crystal	space group	system	functional	result
FeCo4Ni	No. 174	-	GGA-PBEsol	ρph(300 K) along the most conductive axis 3.36 uOhm cm; mean spin polarisation of the phonon-limited current 92 %; magnitude of the mean phonon-limited current spin polarization 92 %; maximum current spin polarization in any direction (electron–phonon scattering only) 94 %
Mn2Fe3Co4	I4/mmm	-	GGA-PBEsol	ρph(300 K) along the most conductive axis 15.22 uOhm cm; magnitude of the mean phonon-limited current spin polarization 0.00 %; maximum current spin polarization in any direction (electron–phonon scattering only) 0.00 %
Na2Sr2N	No. 164	spin-orbit: if heavy	r²SCAN	ρph(300 K) along the most conductive axis 5.80 uOhm cm; ρ_max/ρ_min over crystal directions 217.48; Ziman resistivity ρe-ph at T = 77 K (r²SCAN plus SOC correction, if any) 1.64 uOhm cm; r2SCAN phonon-limited temperature coefficient of resistivity α at 300 K with any correction for spin-orbit coupling 0.355 % per K; Drude relaxation time at 300 K (r2SCAN, with any spin-orbit correction) 39.3 fs; ħω_p (r2SCAN, incl. any SOC correction) 3.79 eV
LiPdGa	No. 164	spin-orbit: if heavy	r²SCAN	ρph(300 K) along the most conductive axis 8.38 uOhm cm; ρ_max/ρ_min over crystal directions 1.09; Ziman resistivity ρe-ph at T = 77 K (r²SCAN plus SOC correction, if any) 1.55 uOhm cm; r2SCAN phonon-limited temperature coefficient of resistivity α at 300 K with any correction for spin-orbit coupling 0.362 % per K; Drude relaxation time at 300 K (r2SCAN, with any spin-orbit correction) 10.9 fs; ħω_p (r2SCAN, incl. any SOC correction) 7.13 eV